Simulation summary

Calculations on a complex of an Al-for-Zr substitution and a Si-for-Zr substitution in monoclinic O2Zr in P21/c with HSE06 yield a total spin moment for q = 0 of 1 μ_B and a total spin moment for q = -1 of 0 μ_B.

With HSE06, we obtain for Si on Hf's site next to a vacancy of Hf in HfO2 in Pca21 (remark: the host may rearrange around Si_Hf–v_Hf(-2)) a total spin moment for q = -2 of 0 μ_B.

Calculations on a complex of an O-for-Se substitution and a Ta-for-W substitution in 2H-Se2W with HSE06 yield a total spin moment for q = 0 of 1 μ_B and a total spin moment for q = -1 of 0 μ_B.

Calculations on Ti on Ga's site next to Zr on Ga's site in beta-Ga2O3 in C2/m with HSE06 yield a total spin moment for q = +2 of 0 μ_B and a total spin moment for q = +1 of 1 μ_B.

With HSE06, we obtain for a complex of a F-for-O substitution and a Ge-for-Al substitution in alpha-Al2O3 a total spin moment for q = +2 of 0 μ_B and a total spin moment for q = 0 of 0 μ_B.

With HSE06, we obtain for a complex of a Ti-for-Si substitution and the N vacancy in β-N4Si3 a total spin moment for q = +3 of 0 μ_B, a total spin moment for q = +1 of 0 μ_B, a total spin moment for q = 0 of 1 μ_B, a total spin moment for q = -1 of 0 μ_B and a total spin moment for q = -2 of 1 μ_B.

Calculations on a complex of a Mg-for-Si substitution and a Sc-for-Si substitution in 4H-CSi in P63mc with HSE06 yield a total spin moment for q = -2 of 1 μ_B and a total spin moment for q = -3 of 0 μ_B.

With HSE06, we obtain for a complex of a P-for-N substitution and the Ga self-interstitial in hexagonal GaN a total spin moment for q = +3 of 0 μ_B and a total spin moment for q = +1 of 0 μ_B.

With HSE06, we obtain for Sn on Si's site next to interstitial Na in diamond cubic Si in Fd-3m a total spin moment for q = +1 of 0 μ_B.

With HSE06, we obtain for a complex of a B-for-Si substitution and a N-for-O substitution in alpha-quartz O2Si in P3221 (remark: B_Si–N_O(+2) has rearranged away from the named sites; the host may rearrange around B_Si–N_O(+2)) a total spin moment for q = +2 of 0 μ_B.

Calculations on a complex of a F-for-O substitution and a N-for-O substitution in rutile GeO2 with HSE06 yield a total spin moment for q = +1 of 1 μ_B and a total spin moment for q = 0 of 0 μ_B.

With HSE06, we obtain for Ga on Hf's site next to W on Hf's site in HfZrO4 in Pc (an ordered alloy) (remark: some electrons of Ga_Hf–W_Hf(-4) may be the host's own; a level of Ga_Hf–W_Hf may be missing) a total spin moment for q = -4 of 1 μ_B.

Calculations on S on N's site next to a vacancy of N in BN in F-43m with HSE06 (remark: S_N–v_N(-2) can rearrange into a lower defect; S_N–v_N(-2) has rearranged away from the named sites; S_N–v_N can rearrange into a lower defect) yield a total spin moment for q = -2 of 0 μ_B.